First-principles data

At the RPBE on r²SCAN+rVV10 geometries level, a single Cu adatom on free-standing pristine monolayer h-BN under 4% biaxial tensile strain (remark: not checked against measurements) shows a penetration barrier through the sheet from the landing site of 5.55 eV. At the ωB97M-V/SMD//B3LYP-D4 level, F⁻ attack on Si(OH)F2-H in water with cleavage of the Si–H bond (1 M etchant, 3 more waters treated explicitly, associative channel, distinct from the lowest-lying path found) (remark: this method missed its lab check) shows an activation free energy at 25 °C (largest rise from the reactants or any earlier minimum) of 99.4 kJ/mol. At the scalar-relativistic r²SCAN level, an isolated neutral N–Rb atom pair (minimum-energy electronic state among those found) shows a HOMO eigenvalue at an interatomic distance of 1 Å of -5.09 eV, a HOMO eigenvalue at an interatomic distance of 1.1 Å of -5.07 eV, a HOMO eigenvalue at an interatomic distance of 1.2 Å of -4.96 eV, a HOMO eigenvalue at an interatomic distance of 1.3 Å of -4.79 eV, a HOMO eigenvalue at an interatomic distance of 1.4 Å of -4.59 eV and a HOMO eigenvalue at an interatomic distance of 1.5 Å of -4.39 eV. At the r²SCAN+rVV10 level, a freestanding HfO2 membrane with (010) faces and 7 cation layers, derived from the polar oIII polymorph (Pca2_1) (c as the polar axis, unpassivated) (remark: not checked against measurements) shows an ECoN in cation layer 1 (numbered from the side with the higher vacuum level) of 5.4, an ECoN in cation layer 2 (numbered from the side with the higher vacuum level) of 6.8, an ECoN in cation layer 3 (numbered from the side with the higher vacuum level) of 6.9, an ECoN in cation layer 4 (numbered from the side with the higher vacuum level) of 6.9, an ECoN in cation layer 5 (numbered from the side with the higher vacuum level) of 6.9 and an ECoN in cation layer 6 (numbered from the side with the higher vacuum level) of 6.9. According to HSE06 on r²SCAN geometries, an H atom (neighbours Ga at 1.66 Å (which has 3 O), Zn at 1.68 Å (3 O); nearest O at 2.79 and 2.80 Å) at an O vacancy holding one H (charge 0; as H on metal; the missing O was bonded to 1 In, 1 Ga and 1 Zn; nearest metals Ga at 1.8 Å, Zn at 1.9 Å, In at 2.7 Å, Zn at 3.0 Å and Zn at 3.3 Å) in amorphous multicomponent oxide with In, Ga and Zn cations in a mole ratio of 2:1:2 (remark: a learned potential made the glass; it may ionize in a larger cell; this form is never the stable one in HSE06) has a s-projected atomic spin population (PAW sphere) of 0.005 electrons. At the ωB97M-V/SMD//B3LYP-D4 with 12 explicit outer waters level, the ligand exchange reaction [Zn(H2O)6]²⁺ + C6H5N3 → [Zn(C6H5N3)(H2O)5]²⁺ + H2O in water (ligand, in any protonation state: benzotriazole) (remark: this method missed its lab check; the method's mean absolute error on like measurements is 1.8 log units) shows a decadic logarithm of the complexation constant at 25 °C of -0.1 and a standard molar Gibbs energy of reaction at 25 °C of 0.8 kJ/mol. At the rev-vdW-DF2//r²SCAN+rVV10 level, the reaction SiH2(NEt2)2 → C8H21N2Si* + H* (by C-H scission; SiH2(NEt2)2 = bis(diethylamino)silane) at a full inhibitor layer of (dimethylamino)trimethylsilane (bound by SiMe3(NMe2) → SiC5H14N* + ½ H2; 1.9 per nm²) on Ru (0001), bare (lateral cell area: 1.57 nm²) (remark: not checked against measurements; an unconfirmed saddle; the inhibitors move aside, over an unknown barrier) shows a ΔE‡ relative to the separated reactants of 0.43 eV, an energy barrier with respect to the adsorbed state of 0.90 eV and a TS energy on the inhibited surface relative to that on the uninhibited surface, each at its best site of 3.47 eV. At the PBEsol (partly with r²SCAN force constants) + T-matrix and Boltzmann transport level, a Sn substitutional on As in B3 aluminium arsenide (1E20 defects/cc, defect charge -1, free-carrier scattering off) (remark: the same calculation in r2SCAN missed its lab check on dopants that give free carriers; the defect's scattering is probably a little low) shows a lattice thermal conductivity at room temperature with defect scattering from force-constant changes only of 47.9 W/m·K. According to ωB97M-V/C-PCM//B3LYP-D4, the aqueous cleavage of the Hf-O bond of Hf(OH)3-OZr(OH)3 (a cluster model of doped or mixed HfO2) by HF with H3O⁺ (extra explicit H2O: 3, etchant: 1 mol/L, preassociated, pathway: metal binds incoming ligand first) (remark: this method missed its lab check; the change with temperature is unreliable; another path, with a much lower barrier, may be taken instead; the metal has fewer neighbors than in many solids, so may react far more easily than its film; the metal may hold too few waters; ωB97M-V's barriers on metals are below measured ones; forms with a further bridge, which can be much lower, were left out) has a common logarithm of the transition-state theory (TST) rate per bond per second with 1 molar pre-associated etchant at 80 °C of -0.6. According to HSE06 on r²SCAN geometries, an In atom (bonded to 5 O; 2.67 Å from the defect) at interstitial H (charge -1; as a hydroxyl; nearest metals Zn at 2.4 Å, In at 2.7 Å, In at 2.8 Å, Ga at 2.9 Å and In at 3.1 Å) in amorphous In-Ga-Zn oxide (In:Ga:Zn = 2:2:1) (remark: such values missed their lab check, which had only other elements; a learned potential made the glass; metals trap two of the electrons, and in HSE06 such forms are almost never as stable as charge +1) has a C_Q(¹¹⁵In) of -279 MHz. At the HSE06 level, a native O interstitial paired with a native O interstitial in monoclinic gallia (charge -1, spin 1/2, about Ci symmetry, nucleus: O with 4 Ga at 1.98 to 2.13 Å, 2.34 Å from the atom with the most spin, mean of 2 alike) (remark: this charge is never the stable one) shows a principal component of A(¹⁷O) with the smallest absolute value of -9.43 MHz, a ¹⁷O principal hyperfine coupling constant (middle by magnitude) of -9.57 MHz, a ¹⁷O HFC principal value Aii (greatest in magnitude) of -29.3 MHz and a core-polarization contribution to the ¹⁷O isotropic hyperfine coupling constant of 5.09 MHz. At the RPBE-D3//r²SCAN+rVV10 level, HfBr4/a-SiO2 with 4.1 surface OH groups per nm² (undissociated, 0.69 molecules/nm²) (remark: the same calculation in r2SCAN+rVV10 missed its lab check; distant slab atoms move, so it may depend on the cell's size; one small patch, and a learned potential made the glass; the surface is metastable, as it has a lower form) shows an Ead (negative values indicate attraction to the surface) of -0.88 eV. According to scalar-relativistic Hartree-Fock, an isolated pair of neutral Sc and Fe atoms (lowest electronic state found, head-on collision, by centre-of-mass energy) (remark: not checked against measurements) has a r_min at 10 eV of 1.508 Å, a r_min at 30 eV of 1.171 Å, a r_min at 100 eV of 0.897 Å, a r_min at 300 eV of 0.694 Å, a r_min at 1000 eV of 0.505 Å and a r_min at 3000 eV of 0.3371 Å. According to r2SCAN, a Ga atom (bonded to 4 O; 3.21 Å from the defect) at interstitial H (charge +1; as a hydroxyl; nearest metals In at 2.6 Å, In at 2.7 Å, In at 2.7 Å, Zn at 2.8 Å and Ga at 3.2 Å) in amorphous multicomponent oxide with In, Ga and Zn cations in a mole ratio of 2:1:1 (remark: such values missed their lab check; a learned potential made the glass; the sign means little, as η is near 1) has a ⁷¹Ga NMR quadrupolar coupling parameter C_Q of 16.1 MHz and an asymmetry ηQ of the quadrupole coupling tensor of 0.93. At the PBE0-D3(BJ)//ωB97X-D3(BJ) level, the gas-phase dissociative ionization e⁻ + ZnCl2(thf) → ZnCl2⁺ + THF + 2 e⁻ (thf: tetrahydrofuran) (remark: not checked against measurements) shows a thermochemical threshold Eth(0 K) of 12.20 eV. According to r²SCAN+rVV10, (2,4-dimethylpentadienyl)(ethylcyclopentadienyl)ruthenium adsorbed on β-Si3N4(0001) with 6.0 × 10¹⁴ cm⁻² OH and 6.0 × 10¹⁴ cm⁻² NH (lateral cell area: 1.50 nm²) (remark: the slab has a lower form) has a shortest distance from the molecule's Ru to the surface's H of 2.46 Å and a net molecular charge in the adsorbed state (Bader partitioning) of 0.08 e.